r²SCAN+rVV10 gives Bi2HfS5 (space group Pnma) (no spin) a theoretical density of 7.26 g/cc and a cohesive energy Ec of 4.33 eV/atom.

DFT-r2SCAN gives MnCo3 (space group Immm) a theoretical density of 8.34 g/cc, a signed distance to the hull of all other phases (positive above) of 6 meV/atom, a cohesive energy Ec of 4.47 eV/atom and a D(EF) of 0.53 per eV per atom.

DFT-r2SCAN gives gadolinium aluminate perovskite a theoretical density of 7.44 g/cc, a signed distance to the hull of all other phases (positive above) of -19 meV/atom and a cohesive energy Ec of 6.81 eV/atom. Measurements on it find a density of 7.4 g/cm³ (perovskite, theoretical full density).

DFT-r2SCAN gives V3O7 (space group P1) a theoretical density of 3.93 g/cc and a cohesive energy Ec of 5.86 eV/atom. In the lab, V3O7 (C2/c) shows a density of 3.61 g/cm³.

r²SCAN+U gives V25O32 (space group P1, no. 1) a theoretical density of 4.98 g/cc and a signed distance to the hull of all other phases (positive above) of 11 meV/atom.

r²SCAN+rVV10 predicts that Ag2ZnSnS3 (space group Ima2, no. 46) has a theoretical density of 5.61 g/cc, a signed distance to the hull of all other phases (positive above) of 55 meV/atom and a cohesive energy Ec of 3.41 eV/atom.

DFT-r2SCAN gives Zr4IrSi4 (space group C2/m, no. 12) a theoretical density of 7.20 g/cc, a signed distance to the hull of all other phases (positive above) of 2 meV/atom, a cohesive energy Ec of 6.45 eV/atom and a D(EF) of 0.31 per eV per atom.

DFT-r2SCAN predicts that Ga5C4 (space group P21/c) has a theoretical density of 4.67 g/cc, a signed distance to the hull of all other phases (positive above) of 50 meV/atom, a cohesive energy Ec of 4.91 eV/atom and a D(EF) of 0.21 per eV per atom.

r²SCAN+rVV10 predicts that TiPt3Sb5 (space group P21, no. 4) has a theoretical density of 10.14 g/cc, a signed distance to the hull of all other phases (positive above) of 113 meV/atom, a cohesive energy Ec of 4.67 eV/atom and a D(EF) of 0.24 per eV per atom.

DFT-r2SCAN predicts that hexagonal perovskite barium nickelate has a theoretical density of 6.13 g/cc, a signed distance to the hull of all other phases (positive above) of -106 meV/atom and a cohesive energy Ec of 5.00 eV/atom.

DFT-r2SCAN predicts that Sc6MnNi (space group Amm2, no. 38) has a theoretical density of 3.75 g/cc, a signed distance to the hull of all other phases (positive above) of 22 meV/atom, a cohesive energy Ec of 4.14 eV/atom and a D(EF) of 0.96 per eV per atom.

DFT-r2SCAN gives Fe3CoB3 (space group I-4m2, no. 119) a theoretical density of 7.12 g/cc, a signed distance to the hull of all other phases (positive above) of 153 meV/atom, a cohesive energy Ec of 5.44 eV/atom and a D(EF) of 0.46 per eV per atom.

DFT-r2SCAN predicts that Ni4AlSi3 (space group Pm, no. 6) has a theoretical density of 5.92 g/cc, a signed distance to the hull of all other phases (positive above) of 49 meV/atom, a cohesive energy Ec of 5.01 eV/atom and a D(EF) of 0.23 per eV per atom.

r²SCAN+rVV10 predicts that Cu5InTe4 (space group P1, no. 1) has a theoretical density of 6.79 g/cc, a signed distance to the hull of all other phases (positive above) of 32 meV/atom, a cohesive energy Ec of 3.47 eV/atom and a D(EF) of 0.10 per eV per atom.

r²SCAN+U predicts that PbV4O9 (space group P4/n, no. 85) has a theoretical density of 5.00 g/cc and a signed distance to the hull of all other phases (positive above) of 26 meV/atom.

r²SCAN+rVV10 predicts that ErZrSbO5 (space group C2/m, no. 12) has a theoretical density of 7.13 g/cc and a signed distance to the hull of all other phases (positive above) of 56 meV/atom.